{"compound": "BaSrAu4", "space_group": "P6/mmm", "method": "r2SCAN", "electronic DOS in a window of about ±0.2 eV centered on the Fermi energy [states/eV per atom]": 0.306, "Drude plasma energy ħω_p averaged over directions [eV]": 4.468, "basal-plane Drude plasma energy ħω_p [eV]": 5.006, "intraband plasma frequency ωp (E ∥ c) [eV]": 3.125, "ρ × λ (directional average) [10⁻¹⁶ Ω m²]": 21.78, "ρ0λ within the basal plane [10⁻¹⁶ Ω m²]": 17.63}
{"compound": "intermetallic AgHfZn4", "space_group": "P6/mmm", "method": "PBEsol", "electronic DOS in a window of about ±0.2 eV centered on the Fermi energy [states/eV per atom]": 0.389, "G_VRH [GPa]": 50.41, "Hill Young's modulus EH [GPa]": 131.4, "elastic constant C11 [GPa]": 210.2, "elastic constant C12 [GPa]": 75.75, "elastic constant C13 [GPa]": 64.18}
{"compound": "Pt2Pd3", "space_group": "I4/mmm", "system": "+0.5% biaxial strain in the (110) plane", "method": "r²SCAN-L", "electronic DOS in a window of about ±0.2 eV centered on the Fermi energy [states/eV per atom]": 2.015, "strain energy Es [meV per atom]": 0.333, "mean biaxial stress (tension positive) [GPa]": 0.708}
{"compound": "OsOBr2", "space_group": "Immm", "method": "vdW-DF-cx", "electronic DOS in a window of about ±0.2 eV centered on the Fermi energy [states/eV per atom]": 0.228, "avg. Fermi velocity vF [10⁵ m/s]": 7.888}